Simulation summary

At the DD-PBE0 level, H5NCl2 (Imm2) shows a calculated minimum direct band gap of 8.852 eV.
According to HSE06 hybrid DFT, B2Al3NP4 (R3m) has a calculated bandgap energy of 0.8 eV.
At the DFT-LDA level, cesium hydride (Pm-3m) shows a calculated bandgap energy of 2.4 eV. In experiments on CsH (Fm-3m), the band gap is 4.4 eV (at zero pressure).
At the r2SCAN meta-GGA level, ZnNi5 (Cmmm) shows a net magnetic moment μ of 0.4 Bohr magnetons per atom.
According to rMGGAC, CrRhGa (P3m1) (remark: doubtful) has a net magnetic moment μ of 0.1 Bohr magnetons per atom.
At the r2SCAN meta-GGA level, Ti7C2N5 (C2/m) (pressurized to 4 GPa) shows a density of states within about 0.4 eV of the Fermi energy of 0.362 states/eV per atom.
At the TPSS level, ordered Cs1.5K0.5AgP (Pm) shows an enthalpy of formation of -0.3 eV atom⁻¹.
At the MACE-MPA-0 (machine-learned potential) level, Cr2TaZrC4 (P2/m) (remark: not the ground state) shows a G_Hill of 154.6 GPa, a modulus of elasticity (Hill average) of 389.4 GPa, a νH of 0.260, a longitudinal sound speed in the polycrystalline material of 7.388 km/s, a transverse wave speed cT in a polycrystalline solid of 4.209 km/s and a θD from the mean sound velocity of 644.5 K.
According to PBEsol+D3(BJ), C4H12F4O2Se2Sn2 (P-1) (+2.4% axial strain in the [100] direction) (remark: doubtful: the cell may not be fully relaxed) has a hole effective mass mh* harmonically averaged over directions of 2.474 m0.
According to HSE12, ZnGa2Se4 (Fd-3m) has a calculated bandgap energy of 1.7 eV. Experiment gives ZnGa2Se4 (phase not stated) a band gap of 2.2 eV (298 K, approximate).
At the optB88-vdW level, CrCu2 (I4/mmm) (remark: not the ground state; doubtful) shows an enthalpy of formation of 0.2 eV atom⁻¹.
At the PET-OMat-S (machine-learned potential) level, Mo4V (I4/m) shows a bulk modulus K of 239 GPa.
At the DFT-LDA level, Sn3As4 (P-43m) (pressurized to 2 GPa) (remark: without LO-TO splitting) shows a highest-frequency Γ mode without LO–TO splitting of 234 cm^-1.
According to HISS, PtCo3Pd (Imm2) has a net magnetic moment μ of 1.4 Bohr magnetons per atom.
At the r2SCAN meta-GGA level, Pd12AuGe3 (P4/mmm) shows a reflectance at 589 nm of 65.46 %, a 589 nm refractive index of 3.117, a k at 589 nm of 4.376, a 193 nm refractive index of 1.259 and a k at 193 nm of 1.707.
At the r2SCAN meta-GGA level, SrPbSn2O6 (I-42m) (+3% biaxial strain in the (100) plane) shows a lowest photon energy hν with α ≥ 10 μm⁻¹ of 3.773 eV, a reflectance at 589 nm of 15.75 %, a 589 nm refractive index of 2.316, a k at 589 nm of 0.000, a 193 nm refractive index of 2.200 and a k at 193 nm of 1.073.